{"compound": "F–Si–CH2–Si(NH)–NH2 dimer under −1% strain", "method": "VASP (PBE, half hole)", "N 1s core-level shift [eV]": 0.04, "Si 2p XPS shift of the left-hand atom [eV]": 1.50}
{"compound": "Th4Bi2LiTe3", "space_group": "R-3m, No. 166", "system": "(0001) surface plane, alternate slab termination", "method": "r2SCAN+rVV10", "E_surf [J m⁻²]": 0.41}